Computed values

According to r²SCAN, Ru on the Ti sublattice at the (113) twin in C54 TiSi₂ (2.79 solute atoms per nm², with a the shortest axis and c the longest) (remark: the solute changed the boundary's structure) has a d_min(Ru-Si) of 2.36 Å, a net Bader charge of the Ru solute atom of -1.18 e and a normal expansion relative to the clean grain boundary of 0.02 Å.